Computed values

- SiO2(101) (α-cristobalite, 4.9 single silanols/nm²), band of the Si-O stretch of OH bonded to Si (one mode per cell) at the reacting site after the step O-HfCl3* + MeOH → O-HfCl2(OMe)* + HCl (earlier: HfCl4 binds at O-H and loses Cl as HCl), slab model with a cell area of 1.6 nm²: r²SCAN+rVV10 (remark: not checked against measurements; the product may have lower forms) per-cell infrared absorption intensity for light polarized normal to the surface 60 km/mol